Simulation summary

With HSE06 hybrid DFT, we obtain for Pb3SSeTe [C2/m] an average distance d_avg from Te to the 6 nearest atoms of 3.194 Å and an average distance d_avg from Se to the 6 nearest atoms of 3.122 Å.

Calculations on AcRb2STe3Y [Pm] with r2SCAN meta-GGA yield an average distance d_avg from Te to the 6 nearest atoms of 3.422 Å and an average distance d_avg from S to the 6 nearest atoms of 3.359 Å.

With r2SCAN meta-GGA, we obtain for Hf8TeSeS2 [Imm2] an average distance d_avg from Te to the 6 nearest atoms of 2.860 Å.

With r2SCAN meta-GGA, we obtain for Ca3S2SrTe2 [Cmmm] an average distance d_avg from Te to the 6 nearest atoms of 3.079 Å.